an N vacancy with added H near the interface of Al2O3 on GaN(0001) (4.1 Å into the GaN from interface 1, the Ga face, (0001), of GaN against Al2O3) was studied in HISS (remark: one site in one model; a metastable level in HSE06; the passivant doesn't stay bonded at the defect; its depth differs with its charge; the same calculation in HSE06 missed its lab check), where its +4/+3 trap level above the GaN valence band edge equals 0.82 eV. Within r2SCAN+rVV10, BF₃ adsorbed on amorphous HfO₂ with 6.7 F per nm² (0.84 intact molecules per nm²) (remark: one small patch, and a learned potential made the glass; the surface is metastable, as it has a lower form) is found to have a net atoms-in-molecules (Bader) charge on the adsorbate of -0.01 e and a vacuum-level change caused by the adsorbate of 0.42 eV. the reactant adduct in the vapor-phase ligand-exchange step MoH(O)₂Cl + BH₃ → MoH₂(O)₂ + BH₂Cl (calculated as a singlet) was studied in r2SCAN-D4//ωB97X-D3(BJ) (remark: not checked against measurements), where its enthalpy relative to the separated reactants at 298 K equals -149.4 kJ mol⁻¹. O-site C paired with O-site Cl in monoclinic ZrO₂ (P2₁/c) (charge -2, spin 1/2, on the O site with 4 Zr at a mean 2.21 Å and the O site with 3 Zr at a mean 2.09 Å, about C1 symmetry, nucleus: Zr with 6 O at 2.11 to 2.28 Å and 1 Cl at 2.41 Å, with the most spin) was studied in r2SCAN on HSE06 geometries (remark: not checked against measurements), where its quadrupolar coupling constant of ⁹¹Zr equals -22.7 MHz. the reaction AlCpI* → Al(Cp)* + I* on Al/Cu-terminated θ-CuAl2(101) was studied in r2SCAN+rVV10//rev-vdW-DF2 (remark: the same calculation in rev-vdW-DF2 missed its lab check), where its activation energy from the adsorbed reactant equals 0.22 eV. Within rev-vdW-DF2, CH₃CH₂I on the TMM-covered Ru(0001) surface (2.9 TMM nm⁻²) (1.02 nm² cell, tmm: trimethylenemethane) is found to have a longest intra-adsorbate C-H bond length of 1.10 Å, a C-C bond length of the adsorbed species of 1.51 Å and a C–I bond length in the adsorbate of 2.18 Å. Within r2SCAN+rVV10, the P21/c monoclinic phase of Hf₀.₅Zr₀.₅O₂ with Pr dopants at 18.8% of cation sites and charge-neutralizing O vacancies at 4.69% of sites (no applied stress, one SQS realization with cell contents Hf₁₃Zr₁₃Pr₆O₆₁) is found to have a mass density of 7.576 g cm⁻³ and an effective polar optical phonon frequency of 314 cm⁻¹. An ordered monolayer of the thiol C11H24OS (R-SH → RS* + ½ H2, R = 11-hydroxyundecyl) on bare Ta(110) surface (packing density 5.21 molecules/nm², 2 per supercell) was studied in rev-vdW-DF2 (remark: this kind of calculation missed its lab check; such tilts were far too large), where its mean chain tilt from the substrate normal equals 29.5 degrees. The recoil ejection of N from the surface of initially bare Mo(110), then modified (added N: 10.7 per nm²) (kick along the outward normal to the N atom, which has 3 N-Mo bonds to the surface and lies 0.33 Å below the highest atom, 0.84 nm² cell at 0 K) was studied in PBEsol on r2SCAN geometries (remark: the same calculation in r2SCAN missed its lab check on differences between elements' cohesive energies), where its unrelaxed binding energy of N (cost of removal as a neutral atom, all atoms fixed) equals 7.87 eV. Within PBEsol, the band of the O-H stretch of OH bonded to Hf (the highest in wavenumber of 3 such; one mode per cell) at the reacting site before the step Hf-O-H* + ZnEt2 → Hf-O-ZnEt* + C2H6 (earlier: HfCl4 binds at O-H and loses Cl as HCl, then H2O replaces the grafted group's Cl with OH, releasing HCl (three times)) on α-cristobalite SiO2(101) with 4.9 single silanols per nm² (1.6 nm² cell) (remark: not checked against measurements) is found to have an out-of-plane IR intensity per cell of 110 km/mol. The removal of one surface atom as Rh(g) on I/Rh(100) with 0.9 I atoms nm⁻² adsorbed on the originally clean surface (simulation cell with a 1.15 nm² cross-section parallel to the surface) was studied in rev-vdW-DF2//r2SCAN+rVV10 (remark: not checked against measurements; an upper bound), where its removal energy of the most easily removed site found, with surface species providing any ligands equals 6.81 eV. Within r2SCAN, Be on Si's site at the C core of the Lomer edge dislocation in SiC (F-43m) (Burgers vector 1/2⟨110⟩, line along ⟨110⟩, glide plane (001), core structure: 5/7 ring, one defect per 12.3 Å of line) (remark: the crystal between the cell's cores is strongly sheared) is found to have a nearest-neighbour distance of Be in the bulk, charge state -1 of 1.83 Å, a net charge on the beryllium atom from Löwdin population analysis, for the bulk defect with total charge -1 of 1.49 e and a m_Hirshfeld(Be) in the bulk, q = -1 of 0.05 μB. Within PBEsol ΔSCF on HSE06 geometries, an O atom (bonded to 2 Si at 1.61 to 1.64 Å with an angle of 132°; 4.2 Å from the defect's centre; 0.8 Å into the amorphous SiO2 from the Si0.75Ge0.25/SiO2 interface at the channel's upper face) at a Si vacancy with added 2 H (charge -1; spin moment 1 μB; 2.5 Å into the Si0.75Ge0.25 from the Si0.75Ge0.25/SiO2 interface at the channel's upper face) in a stack of HfO2/SiO2 on Si0.75Ge0.25(001) strained to Si (remark: atoms' shifts narrowly missed their lab check; one small model of the interface; the alloy is an ordered stand-in) is found to have an O 1s initial-state shift referenced to the same atom without the defect of -0.10 eV and a final-state relaxation contribution to the O 1s BE shift vs. the same atom with no defect of 0.01 eV. Within HSE06 on r2SCAN geometries, an O atom (bonded to 2 In and 1 Ga at 1.84 to 2.15 Å) in amorphous indium gallium zinc oxide with an atomic ratio of In:Ga:Zn = 2:1:2 (defect-free, melt-quenched sample 5) (remark: such values missed their lab check; a learned potential made the glass) is found to have a ¹⁷O quadrupole coupling constant (C_Q) of 6.12 MHz. The C–vacancy pair in Ge-I (at the measured lattice, charge -2, spin 1, about Cs symmetry, nucleus: Ge with 4 Ge at 2.44 to 2.48 Å, 3.55 Å from the atom with the most spin, mean of 2 alike) was studied in HSE06, where its spin-up minus spin-down electron count in the atom's Voronoi cell equals 0.044 electrons, its s-projected spin magnetization within the atom's PAW sphere equals 0.005 electrons, its p-projected spin magnetization within the atom's PAW sphere equals 0.026 electrons and its d-projected spin magnetization within the atom's PAW sphere equals 0.001 electrons. Al on Si's site in beta-Si3N4 (P63/m) (neutral, 1 unpaired electron, 1e20 defects/cm³) was studied in r2SCAN + T-matrix and Boltzmann transport (remark: this method missed its lab check; leaves out scattering by the defect's spin or reorientation; this method makes the pure crystal's conductivity far too high; sensitive to a small gap between the defect's levels), where its lattice thermal conductivity perpendicular to the c axis at 300 K equals 92.7 W/m-K and its lattice thermal conductivity along the c axis at 300 K equals 187 W/m-K. Within r2SCAN+rVV10//rev-vdW-DF2, the reaction HCN* → CH* + N* on Si-terminated TaSi2(10-12) precovered with 7.9 Si per nm² (1.53 nm² cell) (remark: the same calculation in rev-vdW-DF2 missed its lab check on clean surfaces' barriers) is found to have an activation energy from the adsorbed reactant of 1.02 eV, an energy of the activated complex relative to the reactant in the gas phase of -0.67 eV and a ΔE_TS relative to the clean surface (gas-phase reference for both) of 0.63 eV. The reaction OH* + H2S → SH* + H2O (surface group's replacement) on a-InGaZnO₄ slab with a surface OH concentration of 6.9 per nm² (calculated in a cell of 1.16 square nanometers) was studied in r2SCAN+rVV10 (remark: one patch of a glass that a learned potential made; other bonds change too), where its calculated HOMO–LUMO gap of the thin slab after reaction (including surface states, any gaseous by-product removed) equals 2.19 eV. Al-site C paired with Al-site Y in α-Al₂O₃ (charge 0, spin 1/2, about C1 symmetry, nucleus: O with 1 C at 1.38 Å, 2 Al at 1.94 to 2.17 Å and 1 Y at 2.29 Å, 1.38 Å from the atom with the most spin) was studied in DD-PBE0 on HSE06 geometries, where its ¹⁷O isotropic hyperfine coupling constant equals -16.5 MHz, its anisotropic part b of the ¹⁷O hyperfine interaction (A∥ = a_iso + 2b) equals -14.7 MHz, its ¹⁷O NQCC equals -9.26 MHz and its spin-up minus spin-down electron count in the atom's Voronoi cell equals 0.073 electrons. Within LAK on r2SCAN geometries, an O atom (bonded to 3 Ga; 4.00 Å from the defect) at interstitial H (charge -1; as a hydroxyl; nearest metals Zn at 2.3 Å, Ga at 2.3 Å, Ga at 2.4 Å, Ga at 2.7 Å and Ga at 3.0 Å) in amorphous oxide of Ga and Zn in the atomic ratio 5:1 (remark: such values missed their lab check; a learned potential made the glass; metals trap two of the electrons; includes a lasting rearrangement of the glass) is found to have a ¹⁷O quadrupole coupling constant (C_Q) of 5.26 MHz. Within LC-ωPBE-D3(BJ)/SMD//B3LYP-D4, the NH₃-assisted aqueous hydrolysis of the Si-O bond in Si(OH)₂-O of the strained-SiO₂ ring model Si(OH)₂O(SiH₂O) (with 3 extra explicit water molecules and 1 M etchant, via an associative route) (remark: this method missed its lab check; the change with temperature is unreliable) is found to have a common logarithm of the transition-state theory (TST) rate per bond per second in 1 molar etchant at 80 °C of 7.4. Within detailed balance with unit sticking on optB88-vdW//rev-vdW-DF2, Ni(iPr-amd)2 adsorbed on Al-terminated NiAl(100) (iPr-amd: N,N'-diisopropylacetamidinate) (remark: the same calculation in rev-vdW-DF2 missed its lab check on binding energies; an adsorbed state has a lower form, perhaps behind a barrier; some starts fell apart, so it may be short-lived) is found to have a log10 k_des(200 °C) in s⁻¹ of 4.7, a log10 k_des(300 °C) in s⁻¹ of 7.2 and a log10 k_des(400 °C) in s⁻¹ of 9.0. Within HSE06, the NV center in diamond (C) (μ_tot(q = -1) = 2 μB, μ_tot(q = -2) = 1 μB) (remark: such values missed their lab check) is found to have a Franck–Condon relaxation energy in charge state -1 after a vertical transition from charge state -2 of 0.11 eV, a HR factor, q = -1, starting at the q = -2 geometry of 1.4, an effective phonon energy at charge -1, -1/-2 configuration coordinate of 77 meV, a Franck–Condon relaxation energy in charge state -2 after a vertical transition from charge state -1 of 0.11 eV, a HR factor, q = -2, starting at the q = -1 geometry of 1.4 and an effective phonon energy at charge -2, -1/-2 configuration coordinate of 79 meV. Within r2SCAN, W on Si's site in ZrSiO4 (I41/amd) is found to have a Q_Bader(W), q = +2 of 3.00 e, a Q_Bader(W), q = +1 of 2.64 e, a Q_Bader(W), q = 0 of 2.31 e, a Q_Bader(W), q = -1 of 1.92 e, a Q_Bader(W), q = -3 of 1.44 e and a Q_Bader(W), q = -4 of 1.36 e. the transition state of the gas-phase ligand exchange ReF6 + AlH(CH3)2 → ReHF5 + Al(CH3)2F (doublet path, step 2 of 2) was studied in ωB97X-D3(BJ), where its abs(ν_imag) equals 72 cm⁻¹, its Hirshfeld fragment charge (first reactant) equals -0.30 e and its sum of atomic spin populations over the first reactant equals 1.01. Within PBEsol ΔSCF on HSE06 geometries, an O atom (bonded to 2 Zr at 2.11 to 2.24 Å and 2 Hf at 2.15 to 2.17 Å; 2.5 Å from the defect's centre; 5.2 Å into the orthorhombic Hf0.5Zr0.5O2 from the interface) at an O vacancy (charge -2; 4.5 Å into the orthorhombic Hf0.5Zr0.5O2 from the interface) in a stack of interface model of orthorhombic Hf₀.₅Zr₀.₅O₂(100) on a-SiO₂ (remark: atoms' shifts narrowly missed their lab check; one small model of the interface; the alloy is an ordered stand-in) is found to have an E_B(O 1s, with defect) − E_B(O 1s, same atom without defect) of -0.16 eV, an O 1s initial-state shift referenced to the same atom without the defect of -0.08 eV and a final-state relaxation contribution to the O 1s BE shift vs. the same atom with no defect of -0.08 eV. W on Si's site near the interface of Si4O5N2 on Si(001) (1.4 Å into the amorphous Si4O5N2 from interface 2, at a site bonded to 1 N + 3 O) was studied in HSE06 (remark: one site in one model), where its net spin polarization N↑ − N↓ in charge state 0 equals 0.00 μB, its length of the shortest bond formed by the W atom, with O, charge state 0 equals 1.823 Å and its Q(W) from IAO analysis, charge state 0 equals 1.39 e. Within rev-vdW-DF2, the reaction Al(Me-amd)Cl2* → AlCl2* + Me-amd* on Al/Cu-terminated η2-CuAl(001) (axes b < c < a) (Me-amd: N,N'-dimethylacetamidinate) (remark: this method missed its lab check) is found to have an activation energy from the adsorbed reactant of 0.21 eV and an energy of the activated complex relative to the reactant in the gas phase of -1.85 eV. Within binary-encounter-Bethe (BEB) theory on Hartree-Fock orbitals with an ωB97M-V threshold, gaseous SrO (name: strontium monoxide) (remark: not checked against measurements) is found to have a total electron-impact ionization cross section at 8 eV of 0.959 Å². Within LAK on r2SCAN geometries, an H atom (neighbours Ga at 1.75 Å (which has 4 O), In at 1.98 Å (5 O); nearest O at 2.52 and 2.54 Å) at an O vacancy holding two H (charge +2; as one H on metal and a hydroxyl; the missing O was bonded to 1 In and 2 Ga; nearest metals Ga at 1.9 Å, In at 2.2 Å, Ga at 2.5 Å, Ga at 2.8 Å and Ga at 3.6 Å) in amorphous oxide of In and Ga in the atomic ratio 1:2 (remark: such values missed their lab check, which had only other elements; a learned potential made the glass) is found to have a C_Q(²H) of 0.053 MHz and an asymmetry parameter η of the electric field gradient tensor of 0.26. Within HISS, the oxygen vacancy near the interface between Al₂O₃ and In-terminated InP(001) (0.1 Å into the amorphous Al2O3 from interface 1, the upper cation-terminated (001) face of InP against Al2O3, at a site bonded to 1 Al + 2 In, Fermi level at the VBM of InP, against O2 molecules) (remark: one site in one model; includes a wider rearrangement of the stack; a charge may be bound only by the small cell; not checked against measurements) is found to have a defect formation energy in charge state -1 of 6.69 eV. Within r2SCAN+rVV10, GaAs (110) surface, bare before adsorption, with 17.7 × 10¹⁴ F atoms/cm² adsorbed (simulation cell with a 1.35 nm² cross-section parallel to the surface) (remark: a rebuilt layer, which a real surface needn't reach) is found to have a mean Bader charge before the modification, lifted surface Ga bonded to 6 F of the added atoms of 0.68 e and a Bader charge after modification (mean), lifted surface Ga bonded to 6 added F of 2.21 e.